Crystal, Symmetry, Method, Remark, Highest Γ-point phonon frequency [1/cm]
Pb2HfTiO6, P4/mmm, SevenNet-0+D3(BJ) (machine-learned potential), without LO-TO splitting, 738
Ca2 Nb1 O4, I4/mmm, MACE-MPA-0 (machine-learned potential), without LO-TO splitting, 636
Al1 Ni4 W1, F-43m, MACE-MPA-0 (machine-learned potential), without LO-TO splitting, 384
C6H4N2Se, P21/c, HSE06+D3(BJ), without LO-TO splitting, 3234